Q: What does hybrid DFT (HSE06) give for a substitutional Be impurity at the Si site in alpha-quartz silicon dioxide (1 in 9)?
A: The substitution energy is 6.92 eV.

Q: What does DFT (PBEsol) give for a substitutional As impurity at the Ge site in cubic PtSnGe (F-43m) (1 in 8)?
A: The substitution energy is 0.35 eV.